ordered PbCdS1.5Te0.5 (Cm)
functional: LDA
remark: doubtful: it relaxed to a cell whose proportions differ from the given one's by over 8%
enthalpy of formation: -0.50 eV per atom

CaMnS2O8 (C2/m)
functional: PBEsol
magnetization M: 0.42 μ_B/atom

CsYHgF6 (P312)
functional: r2SCAN
a-axis length: 6.143 Å
calculated density: 4.411 g/cc
mean distance to the closest neighbouring atom: 2.292 Å
minimum first-shell coordination distance d_min of Hg: 2.316 Å
maximum distance from Hg to its first-shell neighbors: 2.316 Å

Pt3Au6ZnHg2 (Cmm2), biaxially strained by +1% in the (100) plane
functional: GAM
volume per atom: 18.5 Å³/atom